Calculations on Al_Si + H near the 4H-SiC/SiO₂ interface (polar faces) (depth 3.2 Å in the 4H-SiC, SiO₂ on Si-face (0001), interface 1) with HISS (remark: one site in one model; shallow levels aren't counted) yield a stable charge state q for all Fermi levels in the 4H-SiC gap of 0.00 e.